Calculated properties

formula, system, method, remark, result
complexation reaction [Ga(H2O)6]³⁺ + C4H13N3 = [Ga(C4H13N3)(H2O)3]³⁺ + 3 H2O in water, "ligand, in any protonation state: diethylenetriamine", DLPNO-CCSD(T)/CBS//B3LYP-D4 plus ωB97M-V/SMD solvation with no outer waters, the same calculation in ωB97M-V/SMD missed its lab check; the method's mean absolute error on like measurements is 9.5 log units, log10 of the binding constant at 25 °C 30.1
reaction [Ru(C2H8N2)(H2O)4]²⁺ + C2H8N2 ⇌ [Ru(C2H8N2)2(H2O)2]²⁺ + 2 H2O in aqueous solution, "ligand, in any protonation state: ethylenediamine", PBE0-D3(BJ)/SMD//B3LYP-D4 with 12 explicit outer waters, the same calculation in ωB97M-V/SMD missed its lab check; the method's mean absolute error on like measurements is 3.3 log units; a structure keeps a stray imaginary mode, log10 of the binding constant at 25 °C 18.7
the aqueous equilibrium [Cr(C3H4N2)(H2O)5]³⁺ + C3H4N2 ⇌ [Cr(C3H4N2)2(H2O)4]³⁺ + H2O, "ligand, in any protonation state: imidazole", ωB97M-V/SMD//B3LYP-D4 with 12 explicit outer waters, this method missed its lab check; the method's mean absolute error on like measurements is 2.5 log units, log10 of the binding constant at 25 °C 4.4; standard Gibbs energy of reaction at 25 °C -25.2 kJ/mol
complexation reaction [Ag(H2O)5]⁺ + Br⁻ → [AgBr(H2O)2] + 3 H2O in water, -, PBE0-D3(BJ)/SMD//B3LYP-D4 with no outer waters, the same calculation in ωB97M-V/SMD missed its lab check; the method's mean absolute error on like measurements is 10.0 log units; a structure keeps a stray imaginary mode, log10 of the binding constant at 25 °C 14.6
the aqueous equilibrium [Mo(H2O)6]³⁺ + C5H7O2⁻ ⇌ [Mo(C5H7O2)(H2O)4]²⁺ + 2 H2O, "ligand, in any protonation state: acetylacetonate", r2SCAN-D4/SMD//B3LYP-D4 with no outer waters, the same calculation in ωB97M-V/SMD missed its lab check; the method's mean absolute error on like measurements is 10.1 log units, log10 of the binding constant at 25 °C 26.1
the aqueous equilibrium [Ag(CH2N5)(H2O)] + CH2N5⁻ ⇌ [Ag(CH2N5)2]⁻ + H2O, "ligand, in any protonation state: 5-aminotetrazolate", r2SCAN-D4/SMD//B3LYP-D4 with 12 explicit outer waters, the same calculation in ωB97M-V/SMD missed its lab check; the method's mean absolute error on like measurements is 2.9 log units, log10 of the binding constant at 25 °C 5.3
reaction [Co(H2O)6]²⁺ + C6H15NO3 ⇌ [Co(C6H15NO3)(H2O)2]²⁺ + 4 H2O in aqueous solution, "ligand, in any protonation state: triethanolamine", r2SCAN-D4/SMD//B3LYP-D4 with 12 explicit outer waters, the same calculation in ωB97M-V/SMD missed its lab check; the method's mean absolute error on like measurements is 2.9 log units, log10 of the binding constant at 25 °C 8.1
reaction [Hg(NH2OH)(H2O)5]²⁺ + NH2OH ⇌ [Hg(NH2OH)2(H2O)3]²⁺ + 2 H2O in aqueous solution, "ligand, in any protonation state: hydroxylamine", ωB97M-V/C-PCM//B3LYP-D4 with no outer waters, the same calculation in ωB97M-V/SMD missed its lab check, log10 of the binding constant at 25 °C 6.0
the aqueous equilibrium [Ba(H2O)9]²⁺ + Br⁻ ⇌ [BaBr(H2O)8]⁺ + H2O, -, ωB97M-V/SMD//B3LYP-D4 with 12 explicit outer waters, this method missed its lab check; the method's mean absolute error on like measurements is 2.5 log units, log10 of the binding constant at 25 °C -1.1; standard Gibbs energy of reaction at 25 °C 6.4 kJ/mol
reaction [In(C2H3O2)2(H2O)4]⁺ + C2H3O2⁻ ⇌ [In(C2H3O2)3(H2O)3] + H2O in water, "ligand, in any protonation state: acetate", r2SCAN-D4/SMD//B3LYP-D4 with no outer waters, the same calculation in ωB97M-V/SMD missed its lab check; the method's mean absolute error on like measurements is 10.1 log units, log10 of the binding constant at 25 °C 9.6
aqueous complex formation ([Ge(H2O)4]^2+ + C2H3O2^- = [Ge(C2H4O2)(OH)(H2O)]^+ + 2 H2O), "ligand, in any protonation state: acetate", ωB97M-V/SMD//B3LYP-D4 with 12 explicit outer waters, this method missed its lab check; the method's mean absolute error on like measurements is 2.5 log units; a species may have a lower form, log10 of the binding constant at 25 °C 4.5; standard Gibbs energy of reaction at 25 °C -25.6 kJ/mol
the aqueous equilibrium [VO(H2O)5]²⁺ + C6H5O7³⁻ ⇌ [VO(C6H5O7)(H2O)2]⁻ + 3 H2O, "ligand, in any protonation state: citrate", ωB97M-V/SMD//B3LYP-D4 with no outer waters, this method missed its lab check; the method's mean absolute error on like measurements is 9.3 log units, log10 of the binding constant at 25 °C 30.2; standard Gibbs energy of reaction at 25 °C -172.3 kJ/mol
solution-phase equilibrium C3H2O4²⁻ + [Ce(C3H3O4)(OH)(H2O)6]²⁺ ⇌ [Ce(C3H2O4)2(H2O)4]⁰ + 3 H2O (solvent: water), "ligand, in any protonation state: malonate", r2SCAN-D4/SMD//B3LYP-D4 with 12 explicit outer waters, the same calculation in ωB97M-V/SMD missed its lab check; the method's mean absolute error on like measurements is 2.9 log units, log10 of the binding constant at 25 °C 12.8
displacement of one H2O from [Y(H3SiO4)(H2O)7]²⁺(aq) by H3SiO4⁻(aq) to form [Y(H3SiO4)2(H2O)6]⁺(aq), "ligand, in any protonation state: silicate", LC-ωPBE-D3(BJ)/SMD//B3LYP-D4 with no outer waters, the same calculation in ωB97M-V/SMD missed its lab check; the method's mean absolute error on like measurements is 10.4 log units, log10 of the binding constant at 25 °C 10.1
anation of [CoI(H2O)5]⁺ by I⁻ to yield [CoI2(H2O)4] and H2O in aqueous medium, -, ωB97M-V/SMD//B3LYP-D4 with 12 explicit outer waters, this method missed its lab check; the method's mean absolute error on like measurements is 2.5 log units, log10 of the binding constant at 25 °C -3.0; standard Gibbs energy of reaction at 25 °C 17.2 kJ/mol
aqueous equilibrium [Sn(H2O)5]²⁺ + I⁻ ⇌ [SnI(H2O)5]⁺, -, DLPNO-CCSD(T)/CBS//B3LYP-D4 plus ωB97M-V/SMD solvation with no outer waters, the same calculation in ωB97M-V/SMD missed its lab check; the method's mean absolute error on like measurements is 9.5 log units; a structure keeps a stray imaginary mode, log10 of the binding constant at 25 °C 4.8
the aqueous equilibrium [Sn(C3H4N2)(H2O)3]²⁺ + C3H4N2 ⇌ [Sn(C3H4N2)2(H2O)3]²⁺, "ligand, in any protonation state: pyrazole", PBE0-D3(BJ)/SMD//B3LYP-D4 with 12 explicit outer waters, the same calculation in ωB97M-V/SMD missed its lab check; the method's mean absolute error on like measurements is 3.3 log units; a structure keeps a stray imaginary mode, log10 of the binding constant at 25 °C -1.1